| crystal | symmetry | theory | relative mass loss Δm/m0 for the first F2 release step [%] |
|---|---|---|---|
| KZnNiF7 | Imma | DFT (r2SCAN) | 3.2 |
| Ag2CsF7 | Pbcn, #60 | DFT (r2SCAN) | 2.0 |
| Ag2RbF7 | C2/c, #15 | DFT (r2SCAN) | 2.2 |
| VKCsF7 | Pmmn, #59 | r²SCAN+U | 5.3 |